Computed values

HSE06 gives MnFePtGa [F-43m, #216] (on the lattice of MnFeNiGa) a theoretical band gap of 0.00 eV.